Calculated properties

ZnTiO3 (zinc metatitanate) in C2/m, monoclinic was studied in r2SCAN, where its density equals 4.84 g/cm³, its energy above competing phases equals 51 meV/atom and its cohesive energy equals 5.55 eV/atom. Experimentally, ZnTiO3 (R-3) has a density of 5.12 g/cm³ (298 K).